DFT results

Formula  Space group  Case  Theory  Remark  Ionisation energy [eV]  measured
CaCu2F9(01-11) slab  P321  outermost layer a half-occupied layer of F, subsurface F and F, from the bulk band edges  r2SCAN meta-GGA  The work function lies outside the usual range, so it may be wrong; The electron affinity lies outside the usual range, so it may be wrong  9.2  -
Ba3SrIrO6  R-3c  (02-21) surface, ending in O (out of BaSrO2) over Ba, Ir, Ba, O, O, BaSrO2 and O, from the bulk band edges  HSE06 hybrid DFT  -  3.0  -
MgCrO4(110) slab  Cmcm  outermost layer O, subsurface Cr and 2 O, from the bulk band edges  r2SCAN meta-GGA  -  9.9  -
galena (PbS)  -  (111)-oriented surface, outermost layer a half-occupied layer of Pb, subsurface S, from the bulk band edges  r²SCAN+rVV10  -  3.9  PbS (Fm-3m): ionisation energy 5 eV (photoemission threshold)
Cu2InAlTe4  I-4  (101) surface, ending in Cu over Te and Cu, from the bulk band edges  HSE06 hybrid DFT  -  5.3  -
MgHg2Se3  Imm2  (100) surface, ending in MgHg2Se3 over MgHg2Se3, from the bulk band edges  r²SCAN+rVV10  -  5.8  -
Rb3Au3Sb2(01-15) slab  R-3m  outermost layer a half-occupied layer of Au, subsurface Sb, from the bulk band edges  r²SCAN+rVV10  -  3.6  -
α-B(10-11) slab  -  outermost layer B, subsurface B and 2 B, from the bulk band edges  HSE06 hybrid DFT  -  5.1  -
Cu2GaBS4(101) slab  I-4  outermost layer Cu, subsurface S, from the bulk band edges  HSE06 hybrid DFT  -  5.9  -
Cu2Ga2Se3S(11-1) slab  C2  outermost layer CuGaSeS, subsurface Cu, from the bulk band edges  HSE06 hybrid DFT  -  5.7  -
ordered FeSe1.5S0.5(001) slab  Pm  outermost layer Se, subsurface Fe and Se, from the bulk band edges  r2SCAN meta-GGA  -  5.0  -
Y6FeSi2S14  P3  (10-10) surface, ending in S over S and Y, from the bulk band edges  r2SCAN meta-GGA  -  5.2  -
WO3(101) slab  P4/nmm  outermost layer a half-occupied layer of O, subsurface O, from the bulk band edges  HSE06 hybrid DFT  -  9.5  -
AlCrSbO6(110) slab  P42nm  outermost layer 3 O, subsurface Al2Cr2Sb2O6, from the bulk band edges  r²SCAN+U  -  7.2  -
BiGeTe3(10-12) slab  P-31m  outermost layer Te, subsurface Te, BiGe, Te and Te, from the bulk band edges  r²SCAN+rVV10  -  5.0  -
C4H4N4O2Zn(11-1) slab  P21/c  outermost layer a half-occupied layer of O2H2, subsurface N, from the bulk band edges  r²SCAN+rVV10  -  7.7  -